crystal	symmetry	system	functional	remark	surface energy [J/m²]
(100)-oriented K2HOBr surface	P2_1/m, no. 11	12.6 Å slab	HISS+SOC	doubtful: it includes the strain energy of another functional's geometry	0.2
CoGeO3	C2/c	(001) surface, 9.9 Å film	GAM	doubtful: it includes the strain energy of another functional's geometry	1.0
Ru3Ni	P-6m2	(11-20) surface, 6.7 Å film	HSE06	doubtful: it includes the strain energy of another functional's geometry	3.3
(001)-oriented PdAg2 surface	Pnma, no. 62	9.1 Å slab	MACE-MPA-0 (machine-learned potential)	-	0.9
(100)-oriented TiAgAl2 surface	I-4m2, no. 119	9.7 Å slab	MACE-MPA-0 (machine-learned potential)	-	1.5
(11-20)-oriented LaTlSeTe surface	R3m, no. 160	6.7 Å slab	r2SCAN	-	0.6
(010)-oriented Ca2Cu2Si surface	C2/c, no. 15	11.0 Å slab	HISS	doubtful: it includes the strain energy of another functional's geometry	0.8
(110)-oriented RbAuC2 surface	P4/mmm, no. 123	6.3 Å slab	PBEsol	-	0.1
(10-10)-oriented Zr3Ir2AuAl3 surface	P-62m, no. 189	12.6 Å slab	HSE06	doubtful: it includes the strain energy of another functional's geometry	2.3
(11-20)-oriented CaYRh4Sn2 surface	P-6m2, no. 187	8.9 Å slab	HSE12	doubtful: it includes the strain energy of another functional's geometry	1.3
(110)-oriented Sc4ZrRu5 surface	P4/mmm, no. 123	9.0 Å slab	r2SCAN	-	2.1
Ti2IrRh	Cmcm	(001) surface, 4.3 Å film	PET-MAD-S 1.6 (machine-learned potential)	-	2.1
LaAg2Al2	I4/mmm	(100) surface, 6.7 Å film	PBEsol	-	1.3
(100)-oriented MnFe2Ni3 surface	C2/m, no. 12	3.7 Å slab	SOGGA	doubtful: it includes the strain energy of another functional's geometry	2.7
(110)-oriented Co3Cu surface	P4/mmm, no. 123	5.2 Å slab	PET-OMat-S (machine-learned potential)	-	2.3
(100)-oriented LaHfNbN3 surface	P2_1/m, no. 11	5.6 Å slab	HSE06	doubtful: it includes the strain energy of another functional's geometry	2.0